First-principles data

orthorhombic rubidium zinc sulfide (Rb2Zn3S4) (Ibam)
functional: r2SCAN meta-GGA
atomic volume: 24.0 Å³/atom

cubic cesium niobium nitride (CsNbN2) (Fd-3m)
functional: r2SCAN meta-GGA
atomic volume: 22.0 Å³/atom

Zn3CrO6 (P-1)
functional: r²SCAN+rVV10
atomic volume: 11.3 Å³/atom

orthorhombic SnBeAsP (I2_12_12_1)
functional: r2SCAN meta-GGA
atomic volume: 21.0 Å³/atom

triclinic cadmium ruthenium oxide (CdRuO4) (P-1)
functional: r2SCAN meta-GGA
atomic volume: 12.3 Å³/atom

Zr4AuIn3 (P4/mmm)
functional: r²SCAN+rVV10
atomic volume: 21.1 Å³/atom

orthorhombic silicon monoselenide (SiSe) (Cmcm)
functional: B3LYP
atomic volume: 42.3 Å³/atom

monoclinic magnesium mercury cadmium telluride (MgHg2Cd2Te5) (Cm)
functional: r2SCAN meta-GGA
atomic volume: 35.0 Å³/atom